When LaCu2In4 in Pnma is calculated with r2SCAN, the 5s orbital population per In atom (occupied states) is 1.2, the EF-referenced center of mass of the occupied In 5s partial DOS is -5.63 eV, the 5p orbital population per In atom (occupied states) is 2.1 and the EF-referenced center of mass of the occupied In 5p partial DOS is -3.08 eV. We ran r2SCAN+rVV10 on PtSn5Se4 in I4/mmm and found that its unscreened Drude plasma energy is 3.82 eV, its lowest principal unscreened plasma frequency is 2.24 eV, its lowest plasmon excitation energy is 15.88 eV, its Q_LSP (−ε′/ε″) at 633 nm is 0.06, its fraction of incident sunlight absorbed by an opaque specimen is 39 % and its VLT (10 nm film) is 16 %.